According to GGA-PBE, TaTiZnSi (Fmmm) (remark: doubtful: it includes the strain energy of another functional's geometry) has a ΔH_mix relative to Ti2ZnSi (Pmmm) and Ta2ZnSi (Pmmm) of -21.15 meV per atom. According to LDA, a 2D sheet of 1T-Nb2CS2 (P-3m1) (2 layers) has a work function φ of 5.83 eV. According to LAK, the (100) SnSiO4 surface (P-421m) (9.1 Å film) has an electron affinity (EA) of 4.94 eV. According to optB88-vdW, the (11-20) GaAl2As3 surface (P3m1) (6.0 Å film) has a theoretical bandgap of 0.35 eV.